Crystal, Space group, Method, Lowest optical phonon at the zone centre (negative if imaginary) [cm⁻¹], Resistivity from phonons at 300 K (in the basal plane) [μΩ cm], Resistivity from phonons at 300 K (along c) [μΩ cm], Electron-phonon coupling constant λ, Electrons' mean free path at 300 K [nm]
HfTaC2, P-3m1, DFT-r2SCAN, 45.76, 39.57, 27.33, 0.786, 4.071